With r2SCAN+rVV10, we obtain for the reaction HexSH → C6H13S* + H* (by S-H scission; HexSH = hexanethiol) on amorphous Al2O3 with 7.2 OH per 100 Å² of surface (lateral cell area: 1.11 nm²) (remark: not checked against measurements; one patch of a glass that a learned potential made; the slab has a lower form) a ΔEr for forming the adsorbed products from the non-interacting reactants of -0.77 eV.

With BEEF-vdW on rev-vdW-DF2 geometries, we obtain for an ordered monolayer of the sulfonic acid C10H5F17O3S (R-SO3H → RSO3* + ½ H2, R = 1H,1H,2H,2H-perfluorodecyl) on clean W(110) single-crystal surface (molecules packed at 2.36 per nm², 1 to a cell) (remark: not checked against measurements) an energy of reaction per attached molecule starting from the unfunctionalised substrate and the gas (negative if downhill) of -2.81 eV and a work function of the unfunctionalized surface of 5.05 eV.